DFT results

formula	symmetry	case	method	volume per atom [A^3/atom]
NiLaMg	C2/m, No. 12	at 2 gigapascals	r2SCAN	22.3